r²SCAN gives RuAs (Pnma) (remark: metallic, and in good metals electrons carry most of the heat) a B/G ratio of 2.21, a longitudinal wave speed cL of 5.61 km/s, a vt of 2.98 km/s, a vm of 3.33 km/s, a Debye temperature (ΘD) of 400 K and a lower limit of lattice thermal conductivity of 1.0 W m-1 K-1.

r2SCAN+rVV10 gives PuCuRbTeSe2 (P21/m, No. 11) a D(EF) with spin-orbit interaction of 0.53 per eV per atom.

r²SCAN gives NaPdPb (Fmmm) a volume-normalized absorption cross section of a small nanosphere in water (400–700 nm) of 21 μm²/μm³ and a volume-normalized absorption cross section of a small nanosphere in water (700–1350 nm) of 6.1 μm²/μm³.

r²SCAN predicts that Zn2Nd (Imma, No. 74) has a real permittivity ε′ at 633 nm of -4.9 and an absorptive part ε2 of the complex permittivity for 633 nm light of 18.

r2SCAN+SOC gives LaCo2Al2B (P4/mmm) a cobalt orbital moment m_orb for S ∥ c of 0.021 μB, a boron orbital moment m_orb for S ∥ c of -0.003 μB, a μ_orb of Co (spins ∥ a) of 0.028 μB and a μ_orb of B (spins ∥ a) of 0.001 μB.

HSE predicts that Cu2BaSiS4 (I222, No. 23) has a calculated Eg^dir of 2.19 eV and a calculated band-gap energy (incl. SOC) of 2.18 eV.

r²SCAN gives WVTi3 (P-1, No. 2) a D(EF) with spin-orbit interaction of 1.01 per eV per atom and an atomization energy per atom with SOC of 5.20 eV per atom.

r²SCAN gives RuNi2U (P4/mmm, No. 123) a n(Ru 4d) per atom summed over filled states of 7.2 and an occupied Ru 4d band center relative to the Fermi level of -3.20 eV.

HSE predicts that RbCeSe2 (P63/mmc) has a calculated energy gap of 3.1 eV.

r²SCAN predicts that HfZrNi4Al2 (P-6m2) has a spectral reflectance R(λ) at 450 nm of 48 %, a spectral reflectance R(λ) at 550 nm of 44 %, a spectral reflectance R(λ) at 633 nm of 41 % and a spectral reflectance R(λ) at 650 nm of 41 %.

r²SCAN predicts that GaZn4Cu (I4/mcm, No. 140) has a L* value of 90, a color coordinate a* of 1, a CIELAB b* of 0.00 and a chroma in the CIE L*a*b* colour space of 1.

r²SCAN gives Sc2HfPt3Ge3 (Amm2) an E_f of -1.0 eV per atom.

r²SCAN predicts that AlAg3La2 (Cm, No. 8) has an average volume of lanthanum atoms by Bader partitioning of 24.1 Å^3, an average volume of silver atoms by Bader partitioning of 26.1 Å^3 and an average volume of aluminum atoms by Bader partitioning of 19.0 Å^3.

r2SCAN shifted to the HSE06 gap gives NaPHSe3 (C2/m, No. 12) a long-wavelength index of refraction of 2.43, an ε∞ of 5.93, a 589 nm refractive index of 2.65, a long-wavelength birefringence of 0.160, a birefringence Δn at 589 nm of 0.205 and an absorption threshold for vertical transitions at α = 1 μm⁻¹ of 2.64 eV.

r²SCAN predicts that SnNiZr4 (P4/mcc, No. 124) has a D(EF) with spin-orbit interaction of 0.89 per eV per atom.

HSE gives Cs2Co(SO4)2·6H2O (P21/c) a calculated Eg^dir of 5.13 eV.

r²SCAN gives SrB2F8 (C2/m, No. 12) a calculated energy gap of 9.2 eV.

r²SCAN predicts that Zn4Cu2La (I4/mmm, No. 139) has an unscreened free-carrier plasma energy ħω_p of 4.95 eV, a smallest eigenvalue of the unscreened plasma frequency tensor of 4.63 eV, a lowest bulk plasmon energy of 13.51 eV, a plasmonic FOM (−Re ε/Im ε) at 633 nm of 0.20, a total solar absorptance of an opaque surface of 37 % and a daylight transmittance of a 10 nm film of 17 %.

r2SCAN+U gives NbNiBiO5 (P-1, No. 2) an avg. Bader charge (Bi) of 1.92 e, an avg. Bader charge (Ni) of 1.38 e, an avg. Bader charge (Nb) of 2.70 e and an avg. Bader charge (O) of -1.20 e.

r2SCAN+rVV10 predicts that Ca3GeSe4 (Pmm2, No. 25) has a stiffness coefficient c44 of 22.7 GPa, a stiffness coefficient c55 of 45.5 GPa and a stiffness coefficient c66 of 24.8 GPa.

r2SCAN+U gives MgMnP2O7 (P21/c) a compression modulus of 118 GPa.

r²SCAN predicts that AlBi3O6 (Cmc21, No. 36) has a n(Bi 6s) per atom summed over filled states of 1.8, a mean energy of the filled bismuth 6s states measured from the valence band edge of -8.10 eV, a n(Bi 6p) per atom summed over filled states of 1.3, a mean energy of the filled bismuth 6p states measured from the valence band edge of -3.69 eV, a n(Al 3p) per atom summed over filled states of 0.7 and a mean energy of the filled aluminum 3p states measured from the valence band edge of -3.64 eV.

r²SCAN gives AgPdSrSi2 (I-4m2, No. 119) a DOS at EF of 0.40 per eV per atom.

r²SCAN gives TiPd6Ag (P4/mmm) a L* value of 86, a color coordinate a* of -1, a CIELAB b* of 1 and a chroma in the CIE L*a*b* colour space of 1.